Computed values

[PBEsol] B20 MnGe (100): work function Φ = 4.4 eV
[HSE06] AcMgAgBiAs (space group P3m1, No. 156): calculated electronic band gap = 0.9 eV
[r2SCAN+rVV10] Al2TeS5 (space group P1, No. 1): mean atomic volume = 24 A^3/atom
[r2SCAN] TlIn3S5 (space group P2_1/m, No. 11): bulk modulus B_0 = 41 GPa
[r2SCAN] Ca3LaGaSb4 (space group P21/c): crystal density = 4.79 g/cm³, cohesive energy E_c = 3.67 eV/atom
[r2SCAN] Mn2CuGa (space group Fm-3m, No. 225): noncollinear (NCL) energy gain ΔE vs. the lowest collinear (CL) state = 71.2 meV per magnetic atom, frozen-geometry noncollinear (NCL) energy gain = 65.8 meV per magnetic atom, noncoplanar stabilization energy relative to the most stable coplanar or collinear spin configuration = 0.0 meV per magnetic atom, stabilization energy of the most stable spin configuration found, collinear or not, relative to the trial's own configuration = 71.2 meV per magnetic atom, ∠(S_i, S_j) for the closest spins that are neither parallel nor antiparallel = 99 °, net moment per magnetic atom from an unconstrained noncollinear calculation = 2.42 μ_B
[r2SCAN] L10 CrPt (100): work function Φ = 4.4 eV
[r2SCAN+U+rVV10] Zn2MnSnO6 (space group R3, No. 146): calculated electronic band gap = 2.3 eV
[r2SCAN] AgCuZr2N2S2 (space group Pm, No. 6): ΔH_f = -1.2 eV/atom
[r2SCAN] Ba2NiGe2P5 (space group P-1, No. 2): crystal density = 4.43 g/cm³, formation energy with respect to competing phases = 82 meV per atom, cohesive energy E_c = 3.99 eV/atom, density of states at the Fermi level = 0.26 per eV per atom
[r2SCAN+U] ScMo3O6 (space group Ia-3, No. 206): noncollinear (NCL) energy gain ΔE vs. the lowest collinear (CL) state = 1.5 meV per magnetic atom, frozen-geometry noncollinear (NCL) energy gain = 5.3 meV per magnetic atom, noncoplanar stabilization energy relative to the most stable coplanar or collinear spin configuration = 0.9 meV per magnetic atom, stabilization energy of the most stable spin configuration found, collinear or not, relative to the trial's own configuration = 1.5 meV per magnetic atom, ∠(S_i, S_j) for the closest spins that are neither parallel nor antiparallel = 120 °, net moment per magnetic atom from an unconstrained noncollinear calculation = 0.00 μ_B
[r2SCAN] Mn3Ir (010) (space group Cmcm, No. 63): surface energy γ = 2.0 J/m²
[r2SCAN] MgZnTe2 (space group I-42d, No. 122): bulk modulus B_0 = 43 GPa
[r2SCAN] MoSi2-type FeAl2 (space group I4/mmm): ΔH_f = -0.3 eV/atom; vs experimental value: FeAl2 (P-1): formation enthalpy = -81.59 kJ/mol (298 K)
[r2SCAN] Mn2Co4SiAs (space group I41/amd), (101) surface: surface energy γ = 2.0 J/m²
[r2SCAN] Zn3MoO5 (space group P1, No. 1): calculated direct band gap = 0.47 eV
[r2SCAN+rVV10] CdBr2Cl3 (021) (space group P1, No. 1) (remark: perhaps lowered by a distortion): surface energy γ = 0.2 J/m²
[r2SCAN+rVV10] La2VTe5 (space group Pbam): crystal density = 6.72 g/cm³, formation energy with respect to competing phases = 85 meV per atom, cohesive energy E_c = 4.54 eV/atom, density of states at the Fermi level = 0.29 per eV per atom
[r2SCAN] SrCaMoTe4 (space group P2/m, No. 10): ΔH_f = -1.2 eV/atom
[r2SCAN] Ti3W2B4C3 (space group P-6m2), (10-13) surface: surface energy γ = 2.8 J/m²
[r2SCAN] Cs2SrSnI6 (space group Pmn2_1, No. 31): mean atomic volume = 50 A^3/atom
[the RPA on formation and cohesion (on r2SCAN's orbitals)] AlSi5B23 (space group P1, No. 1): random-phase-approximation (RPA) formation energy = -0.02 eV/atom, atomisation energy per atom within the random phase approximation (RPA) = 5.34 eV/atom
[r2SCAN+U] Zn2FeScO5 (space group Pnnm, No. 58): maximum local moment m_max = 3.82 μ_B, spontaneous magnetization = 0.00 T, energy of the lowest non-ferromagnetic order relative to the ferromagnetic state = -126 meV per magnetic atom
[r2SCAN] Ti4MnIn3 (space group P4/mmm), (110) surface: surface energy γ = 1.4 J/m²
[r2SCAN+U] MnWO4 (space group I4_1md, No. 109): net magnetization = 0.0 μB/atom
[r2SCAN] Mg2IrO4 (space group Imma, No. 74): maximum local moment m_max = 0.46 μ_B, energy of the lowest non-ferromagnetic order relative to the ferromagnetic state = -14 meV per magnetic atom
[r2SCAN] MgAl2SiO6 (space group R-3): mean atomic volume = 9 A^3/atom
[r2SCAN+rVV10] Zn4PF5 (space group P1, No. 1): calculated electronic band gap = 0.7 eV
[G0W0 from HSE06 with spin-orbit coupling] chalcopyrite CdSnAs2 (space group I-42d, No. 122), start: HSE06: class margin from G₀W₀ quasiparticle energies = 0.22 eV, E_inv (G0W0, negative for inverted bands) = 0.22 eV
[r2SCANh] Zn2W3O8 (space group P63mc): calculated electronic band gap = 2.9 eV
[r2SCAN] MnCo2Al2B (space group P63/mmc): maximum local moment m_max = 3.27 μ_B, spontaneous magnetization = 0.78 T, absolute spin polarisation at the Fermi level = 27 %, energy of the lowest non-ferromagnetic order relative to the ferromagnetic state = 8.8 meV per magnetic atom
[r2SCAN] Li6TiSi (space group Pmn21): ΔH_f = -0.2 eV/atom